Simulation summary

According to LDA+U, an ErGeTi(001) slab (P4/nmm, no. 129) (7.6-Å-thick slab) has a vacuum work function of 2.88 eV. According to r2SCAN, a bismuth substitutional on arsenic (site 1 of 4) in ordered Ga0.75Al0.25As (P3m1, no. 156) (1/16 substitution) has a ΔE_sub of 1.43 eV. At the HSEsol level, a boron substitutional on nitrogen (next to 4 Ti and 2 Zr) in MoN2Ti2Zr (P2/m, no. 10) (1/8 substitution) shows a mean density of states in a window of roughly ±0.4 eV centred on E_F of 0.395 states/eV per atom. At the r2SCAN level, a neutral vacancy on the molybdenum sublattice in Mo4YZr (F-43m, no. 216) (supercell size: 24 atoms) shows an average outward breathing displacement of the defect's nearest neighbours of 0.003 Å and a largest host-atom relaxation distance of 0.097 Å.